1. Cs2NaMo3O9F3 (R3, #146): r2SCAN+rVV10 enthalpy of formation -2.49 eV atom⁻¹
2. Sc2GaTiO6 (R3): r2SCAN+U (remark: the magnetic order is undecided) net spin moment 0.10 μB per atom